r²SCAN+rVV10 predicts that the reaction Al-N-H* + SiH2I2 → Al-N-SiH2I* + HI (next cycle's ligand exchange; following N-H* + AlMe3 → N-AlMe2* + CH4 and then N-AlMe2* + NH3 → N-AlMe(NH2)* + CH4 and then N-AlMe(NH2)* + NH3 → N-Al(NH2)2* + CH4; the grafted Al is bonded to one N and two NH2 of the surface) on β-Si3N4(0001) with 6.0 NH2 and 6.0 NH per nm² (1.50 nm² cell) has a top of the slab's occupied states referenced to vacuum before the step of -4.43 eV, a position of the initial slab's lowest empty electronic state relative to E_vac of -0.80 eV, an E_HOMO (slab, vs. vacuum, after reaction, any gas product removed) of -5.07 eV and a slab LUMO energy relative to vacuum after the reaction step (any gaseous product removed) of -1.17 eV.